DFT results

DFT (r2SCAN) predicts that Zr2Fe3Zn (P63/mmc) has a ΔEf of -0.20 eV atom⁻¹.

hybrid DFT (HSE06) gives Ca2BiF7 (Imm2, #44) a ΔEf of -3.35 eV atom⁻¹.